Simulation summary

Formula, System, Method, Ag–N(NH3) distance [Å]
monocation [Ag(NH3)2]⁺ in water solution, singlet with a linear ligand arrangement, B3LYP-D4/C-PCM with no outer waters, 2.134